Calculated properties

At the PBEsol level, GeSiO4 (space group Cmmm, #65) (+1.2% uniaxial strain parallel to [001]) shows a longest Ge bond length in the first coordination shell of 1.915 Å and a ⟨ε⊥⟩ of -0.380 %.

According to r2SCAN, HfGe3O8 (space group Cmmm, #65) (-2.4% isotropic strain within the (001) plane) has a longest Ge bond length in the first coordination shell of 1.934 Å and an out-of-plane strain ε⊥ for the (001) orientation of 1.691 %.

According to PBE, GeSi3 (space group C2/m, #12) (-1.5% uniaxial strain parallel to [100]) has a longest Ge bond length in the first coordination shell of 2.447 Å and a ⟨ε⊥⟩ of 0.267 %.

According to rev-vdW-DF2, Ge4SSe3 (space group Pmm2) (at 6 GPa) has a longest Ge bond length in the first coordination shell of 2.739 Å and a relative change in volume ΔV/V0 of -12.26 %.

At the r2SCAN level, Si6Ge3CSn2 (space group Cm) (-2.25% biaxial strain in the (001) plane) shows a longest Ge bond length in the first coordination shell of 2.402 Å and an out-of-plane strain ε⊥ for the (001) orientation of 1.565 %.

According to r2SCAN, SnGe3Te4 (space group C2/m, #12) (-1.2% uniaxial strain parallel to [100]) has a longest Ge bond length in the first coordination shell of 3.080 Å and a ⟨ε⊥⟩ of 0.346 %.

At the rev-vdW-DF2 level, alpha-germanium monosulfide (-2% uniaxial strain parallel to [010]) shows a longest Ge bond length in the first coordination shell of 2.471 Å and a ⟨ε⊥⟩ of 1.134 %.

According to PBEsol, SiGe (space group Pmma) (-1.6% uniaxial strain along [001]) has a longest Ge bond length in the first coordination shell of 2.437 Å and a ⟨ε⊥⟩ of 0.463 %.

At the r2SCAN level, Pd2GeSi (space group Pmn21, #31) (+1.5% isotropic strain within the (001) plane) shows a longest Ge bond length in the first coordination shell of 2.925 Å and an out-of-plane strain ε⊥ for the (001) orientation of -1.453 %.

According to PBEsol, SnSi2Ge3 (space group C222, #21) has a longest Ge bond length in the first coordination shell of 2.594 Å.

At the PBE level, Pt2NiGe2 (space group Amm2) (-0.5% uniaxial strain along [100]) shows a longest Ge bond length in the first coordination shell of 2.750 Å and a ⟨ε⊥⟩ of 0.262 %.

At the r2SCAN level, SnSi3C2Ge2 (space group Pm, #6) (applied [001]–[010] shear of +3.6%) (remark: doubtful: a label or description may not fit the structure that was computed) shows a longest Ge bond length in the first coordination shell of 3.137 Å.

According to PBEsol, Pt4GeSi3 (space group Pm) (+1.2% uniaxial strain along [100]) has a longest Ge bond length in the first coordination shell of 2.918 Å and a ⟨ε⊥⟩ of -0.403 %.

At the LDA level, GeSi5 (space group C2/m, #12) (-4.5% uniaxial strain parallel to [010]) shows a longest Ge bond length in the first coordination shell of 2.385 Å and a ⟨ε⊥⟩ of 0.921 %.

At the PBEsol level, Si2CGe (space group Cm, #8) (+2% isotropic strain within the (010) plane) shows a longest Ge bond length in the first coordination shell of 2.436 Å and an out-of-plane strain ε⊥ for the (010) orientation of -1.878 %.

At the PBE level, HfGeSi2O8 (space group Pmmm, #47) (+3.6% uniaxial strain parallel to [100]) shows a longest Ge bond length in the first coordination shell of 1.980 Å and a ⟨ε⊥⟩ of -1.202 %.

At the PBE level, Pd2Ni2GeSi3 (space group Pm, #6) (+0.75% uniaxial strain parallel to [001]) shows a longest Ge bond length in the first coordination shell of 2.684 Å and a ⟨ε⊥⟩ of -0.266 %.

According to PBEsol, GeSi3O8 (space group P2/m, #10) (+2% isotropic strain within the (001) plane) has a longest Ge bond length in the first coordination shell of 1.931 Å and an out-of-plane strain ε⊥ for the (001) orientation of -1.830 %.

At the r2SCAN level, SnGe (space group Imm2, #44) (-1% isotropic strain within the (010) plane) shows a longest Ge bond length in the first coordination shell of 2.648 Å and an out-of-plane strain ε⊥ for the (010) orientation of 0.690 %.

According to PBEsol, Sc2GeSiO7 (space group Cm) (-1.5% biaxial strain in the (001) plane) has a longest Ge bond length in the first coordination shell of 1.759 Å and an out-of-plane strain ε⊥ for the (001) orientation of 1.551 %.

According to PBE, GeSi2N4 (space group P21/m, #11) (-1% isotropic strain within the (001) plane) has a longest Ge bond length in the first coordination shell of 1.859 Å and an out-of-plane strain ε⊥ for the (001) orientation of 0.726 %.

According to PBEsol, orthorhombic NiGe (space group Pnma) (-0.8% biaxial strain in the (100) plane) has a longest Ge bond length in the first coordination shell of 2.476 Å and an out-of-plane strain ε⊥ for the (100) orientation of 0.836 %.

According to PBEsol, TiVSiGe (space group Pm, #6) (+1.6% isotropic strain within the (010) plane) has a longest Ge bond length in the first coordination shell of 3.037 Å and an out-of-plane strain ε⊥ for the (010) orientation of -1.645 %.

According to PBEsol, B12GeC2 (space group Cm, #8) (+2.4% uniaxial strain parallel to [001]) has a longest Ge bond length in the first coordination shell of 2.129 Å and a ⟨ε⊥⟩ of -0.538 %.

At the PBEsol level, Sn4Ge3Si5 (space group Cm, #8) (+2% isotropic strain within the (100) plane) shows a longest Ge bond length in the first coordination shell of 2.688 Å and an out-of-plane strain ε⊥ for the (100) orientation of -1.881 %.

At the PBEsol level, NbSi3C2Ge2 (space group Amm2) (at 10 GPa) shows a longest Ge bond length in the first coordination shell of 2.510 Å and a relative change in volume ΔV/V0 of -6.735 %.

According to r2SCAN, Si3GeSn2 (space group Imm2, #44) (-0.8% uniaxial strain parallel to [001]) has a longest Ge bond length in the first coordination shell of 2.602 Å.

According to PBE, Mg2GeSiN4 (space group Pc, #7) (-1.5% uniaxial strain parallel to [001]) has a longest Ge bond length in the first coordination shell of 1.883 Å and a ⟨ε⊥⟩ of 0.398 %.

At the LDA level, Ge2Si4C (space group Cm, #8) (-3% isotropic strain within the (010) plane) shows a longest Ge bond length in the first coordination shell of 2.362 Å and an out-of-plane strain ε⊥ for the (010) orientation of 1.877 %.

At the PBE level, Si5GeP8 (space group Pm) (-3% biaxial strain in the (010) plane) shows a longest Ge bond length in the first coordination shell of 2.422 Å and an out-of-plane strain ε⊥ for the (010) orientation of 1.157 %.

According to PBEsol, Ge2SiN4 (space group Imma, #74) has a longest Ge bond length in the first coordination shell of 1.991 Å.

At the PBE level, PdNiGe2 (space group Pmn21, #31) (-0.8% isotropic strain within the (010) plane) shows a longest Ge bond length in the first coordination shell of 2.927 Å and an out-of-plane strain ε⊥ for the (010) orientation of 0.932 %.